HSE12 predicts that LuScTl₂Se₄ (P2/m) has a calculated E_g of 1.4 eV.
BEEF-vdW gives an O dopant on a N site (ON) (site 1 of 5) in ordered Hf₀.₇₅Ti₀.₂₅N (C2/m) (1 out of 24) (remark: doubtful: it includes the strain energy of another functional's geometry) a ΔE_sub of -1.4 eV.
r²SCAN predicts that a neutral H interstitial in Y7Pt3 (P63mc) (40-atom cell) has a max. displacement of host atoms of 0.242 Å.
r²SCANh gives beta-Si3N4 (P63/m) a calculated max. energy gap near E_F of 5.806 eV and a calculated E_LUMO − E_HOMO of 5.806 eV. Measurements on Si3N4 (amorphous) find a band gap of 5.0 eV (approximate value).
r²SCAN predicts that CeNiAlSi3 (Cmcm) (remark: doubtful: the average over energy may be far from the value at the Fermi level itself, and can even change the other way) has a mean density of states in a window of roughly ±0.4 eV centred on E_F of 0.697 states/eV per atom.
r²SCAN+D3(BJ) gives neutral Cu on the Sn site (CuSn) in a sheet of Cu₂SnBr₆ (periodic cell with 36 atoms) a net spin magnetic moment per cell of 1.001 μB and a largest on-site spin moment of 0.523 μB.
HSE06 gives neutral Co on the vanadium site (Co_V) in CaCo₃V₄O₁₂ (Im3̄) (periodic cell with 40 atoms) (remark: doubtful: the cells may be in different spin or electronic states, so their differences needn't come from the stated change) a net spin magnetic moment per cell of 12 μB and a largest on-site spin moment of 0.939 μB.
r²SCAN+rVV10 gives a neutral Mo-on-W antisite in WMoRh2 (I4/mmm) (32-atom cell, from the pure elements) (remark: doubtful: it includes the strain energy of another functional's geometry) a defect formation enthalpy ΔH_f of 0.0 eV.